Within r²SCAN, AgAl2Mg6 (#189) is found to have a reflectance (450 nm) of 84 %, a reflectance (550 nm) of 82 %, a reflectance (633 nm) of 83 % and a reflectance (650 nm) of 83 %.
ClLaO3Te (#62) was studied in r²SCAN, where its nearest neighbours (Te–O) equals 1.85 Å, its nearest neighbours (La–O) equals 2.33 Å and its nearest neighbours (La–Cl) equals 2.94 Å.
Within r²SCAN, the 155Gd Mössbauer spectrum of BGdO3 (#15) is found to have a mean isomer shift against a source in SmPd3 of 0.57 mm/s.
Within r²SCAN, Co4FeHf (#216) (remark: metallic, and in good metals electrons carry most of the heat) is found to have a bulk over shear modulus of 2.46, a longitudinal sound speed of 5.32 km/s, a transverse sound speed of 2.73 km/s, a mean sound speed of 3.06 km/s, a Debye temperature of 391 K and a minimum lattice thermal conductivity of 1.1 W/(m K).